Computed values

With r2SCAN meta-GGA, we obtain for substitutional Mg on the Hf site in the Mo(110)/m-HfO2(010)/Mo(110) metal–insulator–metal stack (N = 9.4×10¹³ cm⁻², 2.8 Å from the electrode's outermost plane at interface 1, site with 1 Mo and 5 O bonds) (remark: one site in one model; includes another atom's leaving its site; another form of the defect shifts it differently; only its sign was checked against measurements) an electron Schottky barrier shift (positive if the effective work function rises) of 0.03 eV.
Calculations on H_O in an amorphous-Ta2O5 stack between TiN(001) electrodes carrying 5.2×10¹⁴ additional O per cm² (N = 8.6×10¹³ cm⁻², 2.3 Å from the electrode's outermost plane at interface 1, site with 1 Ta and 1 Ti bonds) with DFT (PBEsol) (remark: one site in one model; the defect moves or rebonds away from this site; includes a wider rearrangement of the stack; only its sign was checked against measurements) yield an electron Schottky barrier shift (positive if the effective work function rises) of -0.10 eV.